crystal & symmetry & observed & theory & polycrystalline longitudinal elastic wave velocity v_l [km s⁻¹] & aggregate shear-wave velocity V_S [km s⁻¹] & elastic Debye temperature θ_D [K] \\
\hline
Pd1 Sc1 & Pm-3m, No. 221 & Debye temperature 310 K (CsCl type, calorimetric, extrapolated to 0 K) & MACE-MPA-0 (machine-learned potential) & 4.564 & 2.195 & 279.4 \\
cubic tungstia & - & WO3 (phase not stated): Debye temperature 380 K (1 to 55 K, calorimetric, heat capacity) & PET-MAD-S 1.6 (machine-learned potential) & 7.337 & 4.099 & 568.2 \\